| Crystal | Symmetry | System | Theory | Remark | Formation energy [eV] |
|---|---|---|---|---|---|
| Mo3VTe8 | Pmm2 | neutral Va(Te) defect (site 3 of 4), 24-atom cell, from the pure elements | hybrid DFT (HSE06) | doubtful: it includes the strain energy of another functional's geometry | 2.05 |
| MgSc2CSb | P4/mmm | neutral C(i) defect, 30-atom cell, from the pure elements | hybrid DFT (HSE06) | doubtful: it includes the strain energy of another functional's geometry | 0.90 |
| SrAgAl6 | P4/mmm | neutral V(Sr) defect, 32-atom cell, from the pure elements | OFR2 | doubtful: it includes the strain energy of another functional's geometry | 2.90 |
| Mg5In | Cmmm | neutral Mg(In) defect, 36-atom cell, In-rich | DFT (r2SCAN) | - | 0.66 |